Computed values

## monoclinic ordered Hf0.75Zr0.25S1.25Se0.75 (Cm), (100) biaxial strain, ε_∥ = +1%, ε_⊥ = 0
PET-OMat-S+D3(BJ) (machine-learned potential) results
energy relative to the unstrained cell: 2.173 meV/atom
mean in-plane stress, positive in tension: 1.531 GPa